| crystal | system | theory | remark | result |
|---|---|---|---|---|
| bare Co(0001) | surface Co atom (bonded to 9 Co, and to As of the adsorbate; level with the adsorbate-free surface's top heavy atom; one of 2 alike) beside reacted AsH3 (split into As (on Co) and 3 × H (on Co)), coverage 1.19 per nm² | r2SCAN ΔSCF on r2SCAN+rVV10 geometries | its lab check passed, but had no case like this; other products may be lower; about the mean of a spin-split line | E_B(Co 2p3/2) − E_B(substrate Co 2p3/2) -0.05 eV; ΔBE_initial(Co 2p3/2) vs. substrate peak -0.06 eV; Co 2p3/2 final-state shift vs. the substrate line 0.01 eV |
| bare CoSi2(111), ending in a Si-Co-Si trilayer | surface Co atom (bonded to 7 Si, and to Cl of the adsorbate; 0.5 Å below the adsorbate-free surface's top heavy atom; one of 2 alike) beside reacted SOCl2 (split into OS (on Co and Si) and 2 × Cl (on Co and Si)), coverage 0.91 per nm² | PBEsol ΔSCF on r2SCAN+rVV10 geometries | its lab check passed, but had no case like this; other products may be lower | E_B(Co 2p3/2) − E_B(substrate Co 2p3/2) -0.25 eV |